Computed values

Task: estimate the vdW-DF2 result for a neutral Y vacancy (next to 6 S) in ordered CsYS1.5Te0.5 (P3m1) (32-atom cell, chemical potentials of the pure elements) (remark: doubtful: it includes the strain energy of another functional's geometry).
Answer: E_f 8.67 eV

Task: estimate the DFT-PBEsol result for a neutral Sb-on-Al antisite defect (site 2 of 2) in Al2AsGa4Sb5 (P1) (36-atom cell, chemical potentials of the pure elements).
Answer: E_f 1.77 eV

Task: estimate the DFT-r2SCAN result for BaMg6AgAu3 (Amm2).
Answer: volume 21.8 Å³ per atom

Q: What does MACE-MPA-0 (machine-learned potential) give for a FeNi8Pt2(100) slab (C2/m) (12.3-Å-thick slab)?
A: The surface formation energy is 2.30 J/m^2.

Q: What does DFT-PBEsol give for a neutral As vacancy (4-fold site) in As3CsZn4 (P4/mmm) (32-atom cell, chemical potentials of the pure elements)?
A: The E_f is 1.83 eV.

Q: What does r2SCAN+D4 give for a neutral Cu interstitial in Rb2As3 (Fmmm) (30-atom cell, Rb-rich)?
A: The E_f is 1.51 eV.

Q: What does rev-vdW-DF2 give for Ga substituting for Ge (site 1 of 3) in Y2Ni3TiGe4 (C222) (1 in 12)?
A: The D(E) averaged from about 0.4 eV below to about 0.4 eV above E_F is 0.533 states/eV per atom.

Q: What does DFT-PBEsol give for AuNi2Sn (I4/mmm)?
A: The incompressibility is 172 GPa.

Q: What does DFT-PBEsol give for the (110) surface of ErCu2In (Fm-3m) (9.2 Å film)?
A: The D(E) averaged from about 0.2 eV below to about 0.2 eV above E_F is 2.281 states/eV per atom, the near-E_F spin polarization is -75.36 % and the maximum spin magnetic moment on a single atom is 2.548 Bohr magnetons.

Task: estimate the rVV10 result for Fe substituting for Se (site 2 of 2) in γ-GaSe (site fraction 1/14) (remark: doubtful: the moment doesn't fit the electron count, so bands are partly filled on this k-mesh).
Answer: net magnetic moment of the simulation cell (spin only) 2.598 Bohr magnetons and maximum spin magnetic moment on a single atom 2.703 Bohr magnetons

Task: estimate the HSE06+D3(BJ) result for a 2D slab of InSSbSe2 (P3m1) (1 ML).
Answer: theoretical minimum direct band gap 1.784 eV and directionally averaged hole effective mass (harmonic mean) 0.386 mₑ

Task: estimate the DFT-HSE06 result for Sb substituting for Se (site 6 of 8) in a sheet of HfPt4S2Se8 (site fraction 1/16) (remark: doubtful: the cells may differ in a second way, such as a distortion that only some of them made, so their differences needn't come from the stated change).
Answer: energy of substitution 0.78 eV

Task: estimate the DFT-PBEsol result for a BCCuY(100) slab (P4/nmm) (3.5-Å-thick slab) (remark: doubtful).
Answer: D(E) averaged from about 0.2 eV below to about 0.2 eV above E_F 0.426 states/eV per atom

Task: estimate the DFT-r2SCAN result for a neutral Pt vacancy (site 1 of 7) in Al5Pt11 (P2/m) (calculated in a cell of 32 atoms).
Answer: mean outward displacement of first-shell atoms from the defect site -0.071 angstrom and maximum host-atom displacement Δr_max 0.191 angstrom

Q: What does DFT-PBEsol give for a neutral Se vacancy in a sheet of HSe2V (48-atom cell, chemical potentials of the pure elements)?
A: The E_f is 1.82 eV.

Task: estimate the vdW-DF2 result for TaNbMo12 (R-3).
Answer: theoretical energy gap 0.00 eV

Task: estimate the DFT-PBEsol result for Hf substituting for Ti in Ni3Si4Ti2 (P21/c) (site fraction 1/8).
Answer: energy of substitution -0.16 eV

Task: estimate the DFT-PBEsol result for a CoCu2RuTi4(110) slab (P4mm) (4.3-Å-thick slab).
Answer: nearest-neighbor distance averaged over all atoms 2.385 angstrom, film thickness t from the outermost nuclear positions 2.309 angstrom and shortest interatomic distance d_min 2.243 angstrom

Q: What does DFT-r2SCAN give for BiPd8Pt2 (P-1)?
A: The a-axis lattice constant is 3.996 angstrom, the lattice parameter b is 6.208 angstrom and the unit-cell parameter c is 7.459 angstrom.

Task: estimate the DFT-r2SCAN result for ordered Hf1.5Zr0.5Ti2Al3 (Imm2).
Answer: enthalpy of formation -0.47 eV/atom

Q: What does vdW-DF give for Ca3Ga3HfIr3Ti2 (Imm2) (remark: doubtful: it includes the strain energy of another functional's geometry)?
A: The enthalpy of formation is -0.44 eV/atom.

Task: estimate the DFT-r2SCAN result for Sr substituting for La in Al4Ge2La2Ni (I4/mmm) (site fraction 1/8).
Answer: a-axis lattice constant 4.261 angstrom, unit-cell parameter c 20.05 angstrom, average distance from the impurity site to the 9 nearest atoms 3.196 angstrom and ΔV/V (per-atom volumes) 0.215 %

Q: What does DFT-r2SCAN give for a Co5Pd(10-10) slab (P-3m1) (8.8-Å-thick slab)?
A: The nearest-neighbor distance averaged over all atoms is 2.422 angstrom, the film thickness t from the outermost nuclear positions is 7.613 angstrom and the shortest interatomic distance d_min is 2.368 angstrom.

Task: estimate the v2-sregTM result for AgHf3Mn2 (P4/mmm).
Answer: D(E) averaged from about 0.2 eV below to about 0.2 eV above E_F 0.697 states/eV per atom